Zr2MnCu (space group P4/mmm) (P4/mmm order with 67% unlike pairs) was studied in RPA@r²SCAN, where its relative energy taking the P4/mmm atomic ordering with 33% unlike-species pairs as zero equals 33.61 meV/atom.